First-principles data

compound  space group  system  functional  orientation-averaged phonon thermal conductivity at room temperature [W/m·K]  κl,avg (300 K, no isotope scattering) [W/m·K]
orthorhombic Mg2OS  Pmmn  external pressure of 6 GPa  PET-OMat-S (machine-learned potential)  11.79  12.26
orthorhombic InGaPSb  Pmm2  -  PET-OMat-S (machine-learned potential)  13.32  13.50